DFT results

ωB97M(2)//PBE0-D3(BJ) gives the gas-phase reaction Y(iPr-amd)3 + H2O → Y(OH)(iPr-amd)2 + HiPr-amd (iPr-amd: N,N'-diisopropylacetamidinato) (remark: not checked against measurements; the saddle lies below the separated products; the reactants first form a complex; the barrier from the reactants' complex may be much higher) an enthalpy of activation, ΔH‡, at T = 298 K for a single step, with separated reactants as the zero of enthalpy of -45.6 kJ mol⁻¹.
rev-vdW-DF2//PBE0-D3(BJ) predicts that the gas-phase reaction Al(CH3CH(CH3)O)(C2H5)2 → Al(C2H5)2(CH3) + CH3CHO (remark: the same calculation in ωB97M-V missed its lab check on main-group barriers; the saddle lies below the separated products) has an activation enthalpy ΔH‡ at 298 K, one step of 138.9 kJ mol⁻¹.
PW6B95-D3(BJ)//ωB97X-D3(BJ) predicts that the gas-phase reaction Ru(dmbd)(CO)2 + Si(OH)(NH2)3 → RuH(OSi(NH2)3)(dmbd)(CO)2 (second reactant: a molecular model of a silanol on nitride; surface modeled: silicon nitride; dmbd: 2,3-dimethylbutadiene) (remark: not checked against measurements; part of the path wasn't followed, so the barrier may be higher) has a ΔH‡(298 K) relative to separated reactants on the singlet surface of 85.0 kJ mol⁻¹.
CCSD(T)//ωB97X-D3(BJ) predicts that gas-phase ligand exchange between SiH(CH$_3$)$_3$ and SiH$_2$Cl$_2$ to form SiCl(CH$_3$)$_3$ and SiH$_3$Cl (remark: not checked against measurements) has a ΔH‡(298 K) relative to separated reactants on the singlet surface of 154.5 kJ mol⁻¹.
r2SCAN-D4//ωB97X-D3(BJ) predicts that the gas-phase oxidative-addition pathway from RuCl2(CO)2 + Si2H6 to Ru(SiH3)2Cl2(CO)2 (remark: the same calculation in ωB97M-V missed its lab check on activation energies) has an activation enthalpy ΔH‡ at 298 K for the triplet pathway from isolated reactants of 67.6 kJ mol⁻¹.
ωB97M-V//PBE0-D3(BJ) gives the gas-phase reaction GeCl4 + HF → GeFCl3 + HCl (remark: not checked against measurements; the barrier from the reactants' complex may be much higher) an enthalpy of activation, ΔH‡, at T = 298 K for a single step, with separated reactants as the zero of enthalpy of 112.0 kJ mol⁻¹, a single-step activation free energy from separated reactants at 298 K and 1 bar of 150 kJ mol⁻¹, a single-step activation free energy from separated reactants at 500 K and 1 bar of 177 kJ mol⁻¹ and a single-step activation free energy from separated reactants at 700 K and 1 bar of 205 kJ mol⁻¹.
PW6B95-D3(BJ)//ωB97X-D3(BJ) gives the gas-phase conversion of BCl$_3$ to BCl$_2$SiCl$_3$ via silylation by Si$_2$Cl$_6$ with release of SiCl$_4$ (remark: not checked against measurements) a ΔH‡(298 K) relative to separated reactants on the singlet surface of 218.6 kJ mol⁻¹.
PBE0-D3(BJ)//ωB97X-D3(BJ) predicts that the gas-phase reaction WCl5 + Si(OOH)(OSiH3)3 → W(OOSi(OSiH3)3)Cl4 + HCl (second reactant: a molecular model of a hydroperoxide; surface modeled: silica) (remark: not checked against measurements; strong spin-orbit coupling is left out) has a H(TS) − H(separated reactants) at 298 K on the doublet (S = 1/2) surface of -3.2 kJ mol⁻¹.